Computed values

Compound, Space group, System, Theory, Remark, Result
β-Si3N4 (0001) with surface densities of 6.0 nm⁻² for NH2 and 6.0 nm⁻² for NH, -, "F atom (bonded to Hf; one of 2 alike) of intact adsorbed HfF4, coverage 0.67 per nm²", HSE06 ΔSCF on r2SCAN+rVV10 geometries, "its lab check passed, but had no case like this", "EB(F 1s) (adsorbate-free surface E_vac = 0, calibrated to one experimental line) 689.59 eV"
the gas-phase reaction Al(MeCp)Cl2 → AlHCl2 + cyclo[C(CH2)CHCHCHCH], -, -, ωB97M-V//PBE0-D3(BJ), "this method missed its lab check on main-group barriers; a bond opens before this saddle, over an unknown barrier", enthalpy of activation at 298 K for a single step 222.3 kJ mol⁻¹
tetragonal tin monophosphide, -, "(001) top surface, current in that plane and perpendicular to [100], single crystal with fully diffuse surfaces", r2SCAN + a Boltzmann size-effect model, not checked against measurements; its bulk resistivity comes from a calculation that missed its lab check, 295 K resistivity of a 5 nm-thick film 9.37 uOhm cm; 295 K resistivity of a 10 nm-thick film 7.64 uOhm cm; 295 K resistivity of a 20 nm-thick film 6.76 uOhm cm
clean copper (111) surface, -, "reaction [C6H5S]* + HfCp(NMe2)3 → NMe2* + [C6H5S]Hf(C5H5)(NMe2)2 (HfCp(NMe2)3 = (cyclopentadienyl)tris(dimethylamido)hafnium) at a full inhibitor layer of benzenethiol (bound by PhSH → C6H5S* + ½ H2; 5.4 per nm²), less one molecule per cell,, 1.48 nm² cell, gas at 10 Pa", transition-state theory on r2SCAN+rVV10, "not checked against measurements; a surface atom is drawn up, over an unknown barrier; the separated products may be too high; with estimated vibrations", −kB d ln k_des/d(1/T) of the gaseous product at 250 °C 1.30 eV; log10 A (s⁻¹) for desorption of the gaseous product at 250 °C 18.2; log10 k in s⁻¹ for the product desorption step at 250 °C 5.6
adsorbate-free Co(0001), -, "C atom (in C6H15NSi; bonded to 3 H and C; one of 4 alike) of reacted SiH3(NiPr2) (split into C6H15NSi (on Co) and 2 × H (on Co)), coverage 1.19 per nm²", r2SCAN ΔSCF on r2SCAN+rVV10 geometries, "its lab check passed, but had no case like this; other products may be lower; the hole is probably overscreened in this small cell; a charge-transfer final state, so the main line may lie higher", C 1s XPS peak position on a Fermi-referenced binding-energy scale calibrated with one measured line 285.32 eV
"wurtzite AlN alloyed with Sr and Zr at 8.33% and 8.33% of the cation sites, respectively", -, "stress-free, one quasi-random Al40Sr4Zr4N48 cell, single domain", DFT (LDA), not checked against measurements, "piezoelectric stress constant e33 1.67 C/m2; piezoelectric stress constant e31 -0.65 C/m2; piezoelectric stress constant e15 -0.44 C/m2; thin-film piezoelectric stress constant e31,f (clamped) -1.34 C/m2"
aluminium (Al), Fm-3m, Mn_Al at the ISF on the (111) plane, DFT (r2SCAN), -, magnetic moment of Mn at the site nearest the fault plane 3.33 μ_B; local magnetic moment on Mn in the bulk-like region away from the fault 3.28 μ_B
gas-phase ion-pair formation e⁻ + GaCl(NMe2) → GaCl⁻ + NMe2⁺ + e⁻, -, -, ωB97M-V//ωB97X-D3(BJ), "not checked against measurements; a ground state's spin is unsure; the ion is taken intact, though it has a lower isomer", thermodynamic energy threshold E_thr at 0 K 9.40 eV
gaseous Cr(hfac)3, -, hfac: hexafluoroacetylacetonato, PBE0-D3(BJ), -, "Cr-O bond length (central atom to ligand) 1.969 Å; q(Cr) of the central atom, IAO 1.52 e; net atomic charge of the central chromium atom by Bader partitioning 1.97 e"
Mo(110) with a terrace O coverage of 8.0 nm⁻², -, "etch step *MoO + *O → MoO2(g) (the Mo is an adatom, and takes O from the terrace), 1.12 nm² cell", rev-vdW-DF2//r2SCAN+rVV10, not checked against measurements, activation barrier relative to the initial state 0.54 eV; reverse activation barrier relative to the adsorbed products 0.20 eV
"Si(100)-(2×1), with one OH and one H on each dimer, and every OH on the same side of the row versus amorphous SiO2 with 4.1 OH per nm²", -, "initial uptake of Mo(CO)6 with no inhibitor, precursor at 10 Pa", transition-state theory on optB88-vdW//r2SCAN+rVV10 (no better than guessing on published processes), "r2SCAN+rVV10 missed its lab check on sticking probabilities; first steps on ideal surfaces, not a film's selectivity; one patch of a glass that a learned potential made; the slab has a lower form; this approach missed its lab check on selectivity", log10 of the uptake rate on hydroxylated Si over that on SiO2 (150 °C) -6.2; log10 of the uptake rate on hydroxylated Si over that on SiO2 (250 °C) -5.0; log10 of the uptake rate on hydroxylated Si over that on SiO2 (350 °C) -4.2
bcc W(110) with an ordered adlayer of one O atom per primitive surface cell, -, primitive surface cell, DFT (r2SCAN), not checked against measurements; the layer's order was imposed; the layer has no moiré or disorder to scatter from, share of reflected electrons that change band 0.06
cobalt monosilicide (CoSi), P2_13, Al-on-Si substitution, DFT (PBEsol), not checked against measurements, "E_f − E_f,min for Al sites, Co-rich limit bounded by zero native defect formation energy 0.00 eV; E_f − E_f,min for Al sites, Si-rich limit bounded by zero native defect formation energy 0.00 eV; formation energy above that of the most favorable Al site, for chemical potentials at the middle of their allowed range 0.00 eV"
β-gallium sesquioxide, C2/m, "F-on-O substitution, threefold (two octahedral Ga neighbors) O site, charge +1, no free-carrier scattering, 1e20 defects/cm³, averaged over directions", r2SCAN + T-matrix and Boltzmann transport, this method missed its lab check on dopants that give free carriers, κ_lat at 300 K with the defects modeled as pure mass disorder 18.7 W/m·K
"a-InGaZnO4 (low density, 5.53 g/cc)", -, "Ga atom (with a share of the trapped electrons; neighbours O at 1.92, 1.92 and 1.96 Å; nearest metal Zn at 2.51 Å; 1.74 Å from the defect) at an O vacancy (charge 0; the missing O was bonded to 1 In, 2 Ga and 1 Zn; nearest metals Zn at 1.5 Å, Ga at 1.7 Å, Ga at 2.3 Å, In at 2.4 Å and Ga at 3.7 Å)", DFT (r2SCAN), such values missed their lab check; a learned potential made the glass, NQCC C_Q for Ga-71 16.3 MHz; EFG asymmetry parameter η 0.31
aqueous complexation reaction [PdCl(H2O)3]⁺ + Cl⁻ = [PdCl2(H2O)2]⁰ + H2O, -, -, r2SCAN-D4/SMD//B3LYP-D4 with 12 explicit outer waters, the same calculation in ωB97M-V/SMD missed its lab check; the method's mean absolute error on like measurements is 1.9 log units, log10 of the association constant at 25 °C 3.4
product complex of the gas-phase reaction SiCl(CH3)3 + Si(OH)3(Si(OH)3) → Si(CH3)3(Si(OH)3) + SiCl(OH)3, -, "singlet; second reactant: a molecular model of an oxygen vacancy, which is an Si-Si bond; surface modeled: silica", ωB97X-D3(BJ), -, silicon–chlorine distance for the bond that the reaction cleaves 4.46 Å; MBO(Si–Cl) for the bond broken during the reaction 0.00; breaking Si–Si bond length 4.20 Å; Mayer bond order of the Si-Si bond cleaved in the reaction 0.00; silicon–silicon distance for the bond formed by the reaction 2.33 Å; Si–Si Mayer bond order (bond formed in the reaction) 0.88
"HF-exposed a-HfO2 (initially 6.7 OH/nm²), HF uptake 6.7 nm⁻²", -, "removal of one surface atom as H2O(g), 1.20 nm² cell", rev-vdW-DF2//r2SCAN+rVV10, "not checked against measurements; a rebuilt layer, which a real surface needn't reach; an upper bound; one patch of a glass that a learned potential made", "lowest removal energy found among the sites, with any ligands supplied by the surface 0.83 eV"
amorphous oxide with a metal composition of In:Ga:Zn = 5:1:3, -, "O atom (bonded to 4 In; 2.93 Å from the defect) at an O vacancy holding two H (charge 0; as two H on metals; the missing O was bonded to 3 In and 1 Zn; nearest metals In at 1.9 Å, In at 2.5 Å, In at 2.5 Å, Zn at 2.6 Å and In at 3.6 Å)", DFT (r2SCAN), not checked against measurements; a learned potential made the glass; with the core hole its sign may differ, "initial-state O 1s core-level binding energy shift relative to the O average in the defect-free film -0.58 eV; O 1s binding energy shift in the initial-state approximation, relative to the same atom without the defect 0.03 eV"
amorphous SiO2 sandwiched between Mo(110) electrodes with 1.8 additional O atoms/nm², -, "Mo atom (bonded to 1 O at 2.31 Å, 10 Mo at 2.56 to 3.30 Å and 1 Si at 2.80 Å; 3.9 Å from the defect's centre; 0.3 Å outside the electrode's outer plane) at Cl on O's site (2.0 Å into the amorphous SiO2 from the electrode's outer plane) in a stack", r2SCAN ΔSCF, "atoms' shifts narrowly missed their lab check; one small model of the interface; the stack has a lower, rebuilt form; includes a wider rearrangement of the stack; atoms move off their sites", "Fermi-level-referenced Mo 3d5/2 binding energy (calibrated with one measured line) 228.11 eV; ΔBE of Mo 3d (reference: mean line inside the electrode, defect absent) 0.03 eV"
Sr3Al2Ge2, Immm, "r2SCAN structure, axes a < b < c", r2SCAN with spin–orbit coupling, -, areal ballistic conductance for transport normal to the (111) plane 0.220 ×10¹⁵ S/m²
polar orthorhombic ZrO2 (space group 29) with a cation-site Ge fraction of 6.25%, -, "(001) film at +2% biaxial strain, one quasi-random Zr30Ge2O64 cell, uniform polarization reversal with oxygen crossing the cation planes, through Pbcm", r2SCAN+rVV10, -, VTS per cation 33.58 Å^3; calculated bandgap (at the transition state) 3.50 eV
zinc-blende gallium monoarsenide, -, "P-on-Ga substitution, charge +1, spin 1/2, about C3v symmetry, nucleus: As with 1 P at 2.46 Å and 3 Ga at 2.48 to 2.49 Å, with the most spin, mean of 3 alike", DD-PBE0 on HSE06 geometries, the isotropic part lacks core polarization, isotropic part of the ⁷⁵As hyperfine interaction 224 MHz; axial hyperfine interaction parameter b for ⁷⁵As (where A∥ = a + 2b) 47.1 MHz
C_O in a stack of (010)-oriented m-HfO2 between (001)-oriented TiN electrodes with an O excess of 7.5 nm⁻², -, "1.0 Å from the electrode's outer plane at interface 1, at a site bonded to 1 Hf + 1 Ti, 9.4×10¹³ per cm²", DFT (r2SCAN), one site in one model; the defect moves or rebonds away from this site, "electrons donated by the defect to the electrode (Bader) 1.17; d(C–O), shortest bond of the C atom 1.36 Å; Bader partial charge of C 0.29 e"
AlMe3-adsorbed Si(111) slab with one F atom on each top Si atom, -, "coverage 0.87 per nm², intact", ωB97M-V//r2SCAN+rVV10, not checked against measurements; an idealized termination, ΔE_ads relative to ½ Al2(CH3)6(g) 0.09 eV
"one Mo atom on a perfect, vacancy-free 1T-PtS2 ML sheet (freestanding)", -, -, HSE06+rVV10 on r2SCAN+rVV10 geometries, not checked against measurements, "Eb for penetration through the sheet, from the most stable site 2.32 eV"
Si–H bond oxidation by peracetic acid (PAA) in water for the SiH(GeH3)2-H cluster model of SiGe, -, "3 further explicit waters, etchant at 1 mol/L, one-step oxidation", ωB97M-V/SMD//B3LYP-D4, "this method missed its lab check; the change with temperature is unreliable; B3LYP-D4 and ωB97M-V disagree, so the saddle may be misplaced; probably too high, as this functional overestimates saddles with a long O-O bond", "effective activation Gibbs energy at 80 °C (maximum rise above the lowest preceding minimum, reactants included) 153.8 kJ mol⁻¹; per-bond log10 TST rate (rate in s⁻¹) for 1 M etchant at T = 80 °C -9.9"
solid Sn(iPr-amd)2, -, "molecular crystal, space group Pbca, 8 formula units per primitive cell", r2SCAN+rVV10//rev-vdW-DF2, the same calculation in rev-vdW-DF2 missed its lab check on differences between like compounds; melting and decomposition are ignored, base-10 logarithm of the vapor pressure in Pa at 25 °C -5.2; base-10 logarithm of the vapor pressure in Pa at 100 °C -0.7; base-10 logarithm of the vapor pressure in Pa at 150 °C 1.4; base-10 logarithm of the vapor pressure in Pa at 200 °C 3.1; temperature giving 1 Torr saturation vapor pressure over the solid 444 K
one Sn atom on free-standing monolayer h-BN with a six-atom hole (one ring) whose 6 rim atoms each carry one H, -, where it lands, r2SCAN+rVV10, this method missed its lab check, atom-to-midplane distance of the sheet 2.58 Å
OH-terminated α-cristobalite SiO2(101) bearing 4.9 single Si–OH groups per square nanometer, -, "N atom (in C6H17HfN2; bonded to 2 C and Hf; one of 2 alike) of the adsorbed product of the step O-Hf(NEtMe)3* + H2 → O-HfH(NEtMe)2* + HNEtMe (earlier: Hf(NEtMe)4 binds at O-H and loses NEtMe as HNEtMe), coverage 0.61 per nm²", PBEsol ΔSCF on r2SCAN+rVV10 geometries, not checked against measurements; the product may have lower forms, N 1s binding energy shift vs. N bound to 2 C and Hf in gaseous TEMAH 0.06 eV
the gas-phase insertion WH2Cp2 + SiH2 → WH(SiH3)Cp2, -, -, PW6B95-D3(BJ)//ωB97X-D3(BJ), the same calculation in ωB97M-V missed its lab check on activation energies, activation enthalpy ΔH‡ at 298 K for the singlet pathway from isolated reactants -90.2 kJ mol⁻¹
the gas-phase ion-pair formation e⁻ + GeH(NH2)3 → GeH(NH2)2⁺ + NH2⁻ + e⁻, -, -, ωB97M-V//ωB97X-D3(BJ), not checked against measurements, thermodynamic energy threshold E_thr at 0 K 9.27 eV